First-principles data

Task: estimate the PBE result for the (10-10) surface of Ta2NbN3 (space group P-62c) (4.5 Å film).
Answer: mean distance to the nearest neighbour 2.004 Å, distance between the film's outermost nuclei 3.425 Å and shortest distance between two atoms 1.972 Å

Measurements on CdS (P63mc) find an electron affinity of 4.5 eV (approximate value).
Q: What does vdW-DF2 give for wurtzite CdS(10-10) surface (14.5 Å thin film)?
A: The electron affinity is 4.80 eV.

Q: What does HSE06 give for SSb₂Te₂ (space group C2/m)?
A: The calculated smallest direct gap is 0.384 eV.

Task: estimate the PET-OMAD-S (machine-learned potential) result for AlGa₂In₂P₅(010) surface (space group Cm) (7.9 Å thin film).
Answer: surface energy 0.80 J/m²

Task: estimate the PBE0@PBE result for antifluorite Li₂Se(111) surface (13.7 Å thin film).
Answer: calculated smallest direct gap 4.734 eV

Task: estimate the HSE06@PBE result for a neutral Al-on-Ga antisite defect in AlGa₃O₈Zn₂ (space group R-3m) (cell size N_atoms = 28).
Answer: calculated widest gap near the Fermi level 4.710 eV and calculated gap between filled and empty levels 4.710 eV

Q: What does rVV10 give for InN₅Sc₄(010) surface (space group Immm) (4.6 Å thin film) (remark: doubtful: it includes the strain energy of another functional's geometry)?
A: The surface energy is 1.26 J/m².

Q: What does WC give for C₂TaV(110) surface (space group P4/mmm) (8.6 Å thin film)?
A: The density of states within about 0.2 eV of the Fermi level is 0.548 states/eV per atom.